{"compound": "hexagonal Cr2GaN (10-10)", "space_group": "P63/mmc", "system": "terminated by Ga over 2 Cr", "method": "DFT (r2SCAN)", "workfunction [eV]": 4.2}